Calculated properties

Formula	Symmetry	Case	Theory	Remark	Result
In3GaAl2Sb6	P-4m2	-1% biaxial strain in the (001) plane	DFT (PBEsol)	-	strain energy Es 1.412 meV atom⁻¹; average in-plane normal stress (+ tensile, − compressive) -0.710 GPa
cubic AlCoMoTi	F-43m	-	EAM (force field)	without LO-TO splitting	top zone-centre optical mode 277 1/cm
monoclinic SnGeSi2O8	P2/m	+1.2% biaxial strain in the (001) plane	HSE06@PBE	-	calculated energy gap 3.84 eV
AlIn2GaN4	Cm	-	DFT-LDA	doubtful: it includes the strain energy of another functional's geometry	enthalpy of formation -0.62 eV atom⁻¹